Computed values

r²SCAN+rVV10 run on perovskite cell of 8 BaZrO3 units with co-substitution of 1 Zr by Y and 1 O by F, most stable configuration found, cell and ions fully relaxed, Cm symmetry (remark: not checked against measurements) finished: avg. bond distance for Ba = 2.939 Å, shortest Ba–ligand distance = 2.711 Å, Ba-site ECoN = 11.1, maximum Ba displacement from the ideal position = 0.09 Å, avg. bond distance for Zr = 2.102 Å, shortest Zr–ligand distance = 1.951 Å